Computed values

wurtzite GaN [P63mc], Ca on Ga's site next to interstitial Li, charge 0, atom: Li with 3 N at 1.85 to 1.94 Å and 6 Ga at 2.26 to 2.44 Å, part of the defect
functional: PBEsol ΔSCF on r2SCAN geometries
remark: such values missed their lab check, which had only other elements
Li 1s core-level binding energy shift relative to substitutional Li on the Ga site in charge state -2: 2.87 eV